{"compound": "clean Cu(111)", "system": "reaction RuO4 → RuO3* + O* at a full inhibitor layer of diethyl sulfide (bound by Et2S → C4H9S* + ½ H2; 2.7 per nm²), in-plane cell area 1.48 nm², pressure of the gas 10 Pa", "method": "transition-state theory on r2SCAN+rVV10", "remark": "not checked against measurements; from a constrained structure, not a true saddle; the inhibitors move aside, over an unknown barrier; with estimated vibrations", "Arrhenius activation energy for reaction from the adsorbed state (250 °C) [eV]": 0.63, "lg(A/s⁻¹) for the forward reaction of the adsorbed reactant, T = 250 °C": 13.2, "decadic logarithm of the rate coefficient in s⁻¹ for reaction out of the adsorbed state at 250 °C": 7.1, "log10 of the reverse rate constant in s⁻¹ at 250 °C": 10.7, "lg(r_f / s⁻¹) per site, reverse reaction excluded, T = 250 °C": 4.3}
{"compound": "amorphous Al2O3 surface bearing 7.2 OH groups per nm²", "system": "reaction O-H* + MoOCl4 → O-MoOCl3* + HCl at a full inhibitor layer of (dimethylamino)trimethylsilane (bound by SiMe3(NMe2) + H* → SiC3H9* + C2H7N; 2.7 per nm²), less one molecule per cell,, in-plane cell area 1.11 nm², pressure of the gas 10 Pa", "method": "transition-state theory on rev-vdW-DF2//r2SCAN+rVV10", "remark": "not checked against measurements; one patch of a glass that a learned potential made; the slab has a lower form; with estimated vibrations", "Arrhenius activation energy for reaction from the adsorbed state (400 °C) [eV]": 0.07, "decadic logarithm of the rate coefficient in s⁻¹ for reaction out of the adsorbed state at 400 °C": 11.6, "log10 of the reverse rate constant in s⁻¹ at 400 °C": 6.7, "decadic logarithm of the reaction probability per incident molecule at 400 °C": -0.6}
{"compound": "Cu2O(100) with 5.6×10¹⁴ cm⁻² bridging OH (copper native oxide model)", "system": "reaction O-H* + Hf(OtBu)4 → O-Hf(OtBu)3* + tBuOH (Hf(OtBu)4 = tetrakis(tert-butoxo)hafnium), in-plane cell area 1.43 nm², pressure of the gas 10 Pa", "method": "transition-state theory on r2SCAN+rVV10", "remark": "this method missed its lab check on sticking probabilities; crowded by its periodic images; includes a rearrangement of the surface", "Arrhenius activation energy for reaction from the adsorbed state (250 °C) [eV]": 0.26, "lg(A/s⁻¹) for the forward reaction of the adsorbed reactant, T = 250 °C": 13.2, "decadic logarithm of the rate coefficient in s⁻¹ for reaction out of the adsorbed state at 250 °C": 10.7}
{"compound": "methylated amorphous SiO2 with 2.8 Si-CH3/nm² and 1.4 OH/nm² (model of SiOCH)", "system": "reaction [C8H17O3P]H* + Ru(EtCp)2 → [C8H17O3P]Ru(EtCp)* + EtCpH (Ru(EtCp)2 = bis(ethylcyclopentadienyl)ruthenium) at a full inhibitor layer of octylphosphonic acid (bound by OctPO3H2 + OH* → PC8H18O3* + H2O; 0.7 per nm²), in-plane cell area 1.45 nm², pressure of the gas 10 Pa", "method": "transition-state theory on r2SCAN+rVV10", "remark": "not checked against measurements; an unconfirmed saddle; one patch of a glass that a learned potential made; the slab may have a lower form; with estimated vibrations", "Arrhenius activation energy for reaction from the adsorbed state (250 °C) [eV]": 1.96, "lg(A/s⁻¹) for the forward reaction of the adsorbed reactant, T = 250 °C": 13.2, "decadic logarithm of the rate coefficient in s⁻¹ for reaction out of the adsorbed state at 250 °C": -5.7, "log10 of the reverse rate constant in s⁻¹ at 250 °C": 5.2, "lg(r_f / s⁻¹) per site, reverse reaction excluded, T = 250 °C": -12.2}
{"compound": "clean Ru(0001)", "system": "reaction CCTBA → C12H9Co2O6* + H* (by C-H scission; CCTBA = dicobalt hexacarbonyl tert-butylacetylene), in-plane cell area 1.01 nm², pressure of the gas 10 Pa", "method": "transition-state theory on rev-vdW-DF2//r2SCAN+rVV10", "remark": "this method missed its lab check on sticking probabilities; the adsorbed molecule has a nearly broken bond", "Arrhenius activation energy for reaction from the adsorbed state (250 °C) [eV]": 0.16, "decadic logarithm of the rate coefficient in s⁻¹ for reaction out of the adsorbed state at 250 °C": 12.1}
{"compound": "amorphous HfO2 surface bearing 6.7 OH groups per nm²", "system": "reaction O-H* + BuCN → O-(BuCN·H)* (BuCN = pentanenitrile), in-plane cell area 1.19 nm², pressure of the gas 10 Pa", "method": "transition-state theory on optB88-vdW//r2SCAN+rVV10", "remark": "r2SCAN+rVV10 missed its lab check on sticking probabilities; one patch of a glass that a learned potential made", "Arrhenius activation energy for reaction from the adsorbed state (250 °C) [eV]": 1.34, "decadic logarithm of the rate coefficient in s⁻¹ for reaction out of the adsorbed state at 250 °C": -2.4, "log10 of the reverse rate constant in s⁻¹ at 250 °C": 0.4, "lg(r_f / s⁻¹) per site, reverse reaction excluded, T = 250 °C": -5.3}
{"compound": "amorphous Si3N4 with 4.3 NH2 and 4.3 NH per nm²", "system": "reaction N-H* + HfCl4 → N-HfCl3* + HCl at a full inhibitor layer of acetic acid (bound by AcOH + NH2* → C2H3O2* + NH3; 4.3 per nm²), less one molecule per cell,, 1.16 nm² cell, gas at 10 Pa", "method": "transition-state theory on r2SCAN+rVV10", "remark": "not checked against measurements; its edge-sharing tetrahedra may be unusually reactive; one patch of a glass that a learned potential made; the slab has a lower form; with estimated vibrations", "Arrhenius activation energy for reaction from the adsorbed state (250 °C) [eV]": 1.57, "lg(A/s⁻¹) for the forward reaction of the adsorbed reactant, T = 250 °C": 13.1, "decadic logarithm of the rate coefficient in s⁻¹ for reaction out of the adsorbed state at 250 °C": -2.0, "log10 of the reverse rate constant in s⁻¹ at 250 °C": 12.4, "decadic logarithm of the reaction probability per incident molecule at 250 °C": 0.0}
{"compound": "bare Mo(110)", "system": "reaction Mo(PhEt)2 → C16H19Mo* + H* (by C-H scission; Mo(PhEt)2 = bis(ethylbenzene)molybdenum) at a full inhibitor layer of butylphosphonic acid (bound by BuPO3H2 → PC4H10O3* + ½ H2; 5.9 per nm²), less one molecule per cell,, 1.54 nm² cell, gas at 10 Pa", "method": "transition-state theory on optB88-vdW//r2SCAN+rVV10", "remark": "not checked against measurements; a structure isn't fully relaxed; from a constrained structure, not a true saddle; the reference layer relaxed to a lower form; with estimated vibrations", "Arrhenius activation energy for reaction from the adsorbed state (250 °C) [eV]": 4.79, "decadic logarithm of the rate coefficient in s⁻¹ for reaction out of the adsorbed state at 250 °C": -33.7, "decadic logarithm of the reaction probability per incident molecule at 250 °C": -45.9}
{"compound": "clean TiN (100) facet", "system": "reaction [C4H7O]* + Mo(cht)(CO)3 → [C4H7O]Mo(cht)(CO)2* + CO (Mo(cht)(CO)3 = tricarbonyl(cycloheptatriene)molybdenum) at a full inhibitor layer of butanal (bound by butanal → C4H7O* + ½ H2; 5.6 per nm²), less one molecule per cell,, in-plane cell area 1.78 nm², pressure of the gas 10 Pa", "method": "transition-state theory on optB88-vdW//r2SCAN+rVV10", "remark": "not checked against measurements; a spectator ligand has slipped on or left its metal; from a constrained structure, not a true saddle; with estimated vibrations", "Arrhenius activation energy for reaction from the adsorbed state (250 °C) [eV]": 1.86, "decadic logarithm of the rate coefficient in s⁻¹ for reaction out of the adsorbed state at 250 °C": -7.1, "decadic logarithm of the reaction probability per incident molecule at 250 °C": -18.5}
{"compound": "Co(0001) with 1 ML of H in fcc hollow sites", "system": "reaction BuSH → SBu* + H* (by S-H scission; BuSH = butanethiol), in-plane cell area 0.84 nm², pressure of the gas 10 Pa", "method": "transition-state theory on optB88-vdW//r2SCAN+rVV10", "remark": "r2SCAN+rVV10 missed its lab check on sticking probabilities", "Arrhenius activation energy for reaction from the adsorbed state (250 °C) [eV]": 0.99, "decadic logarithm of the rate coefficient in s⁻¹ for reaction out of the adsorbed state at 250 °C": 2.1, "log10 of the reverse rate constant in s⁻¹ at 250 °C": 12.4, "decadic logarithm of the reaction probability per incident molecule at 250 °C": -9.1}
{"compound": "amorphous TiO2 with 4.1 OH per nm²", "system": "reaction O-H* + Ru(EtCp)(NC4H4) → O-Ru(EtCp)* + pyrrole (Ru(EtCp)(NC4H4) = (ethylcyclopentadienyl)(pyrrolyl)ruthenium), 1.46 nm² cell, gas at 10 Pa", "method": "transition-state theory on HSE06-D3(BJ)//r2SCAN+rVV10", "remark": "r2SCAN+rVV10 missed its lab check on sticking probabilities; one patch of a glass that a learned potential made; with estimated vibrations", "Arrhenius activation energy for reaction from the adsorbed state (250 °C) [eV]": 1.13, "decadic logarithm of the rate coefficient in s⁻¹ for reaction out of the adsorbed state at 250 °C": 2.3, "log10 of the reverse rate constant in s⁻¹ at 250 °C": 6.3, "decadic logarithm of the reaction probability per incident molecule at 250 °C": -0.1}
{"compound": "clean W(110)", "system": "reaction Hf(OtBu)4 → C16H35HfO4* + H* (by C-H scission; Hf(OtBu)4 = tetrakis(tert-butoxo)hafnium) at a full inhibitor layer of pyridine (bound by pyridine → C5H4N* + ½ H2; 4.7 per nm²), in-plane cell area 1.48 nm², pressure of the gas 10 Pa", "method": "transition-state theory on rev-vdW-DF2//r2SCAN+rVV10", "remark": "not checked against measurements; the inhibitors move aside, over an unknown barrier; with estimated vibrations", "Arrhenius activation energy for reaction from the adsorbed state (250 °C) [eV]": 2.90, "decadic logarithm of the rate coefficient in s⁻¹ for reaction out of the adsorbed state at 250 °C": -18.2, "log10 of the reverse rate constant in s⁻¹ at 250 °C": 10.1, "decadic logarithm of the reaction probability per incident molecule at 250 °C": -32.5}